Computed values

r2SCAN+rVV10 run on two Sc atoms substituting for Al, paired, at the 180° domain wall on (21-30) in wurtzite AlN, an IDB* broken by a kink at every 2.5 cells, which steps forward by shifting these kinks along, carrying one defect of charge 0 on every 123 Å² of wall, placed at (0.333, 0.667, 0) and (-0.667, -0.333, 0) in the cell of the non-polar parent (remark: not checked against measurements) finished: E_a for domain-wall motion past the defect (overall, easy direction) = 1.598 eV, E_a for domain-wall motion past the defect (overall, hard direction) = 1.614 eV, domain-wall propagation barrier in the absence of the defect, at equal wall area = 1.518 eV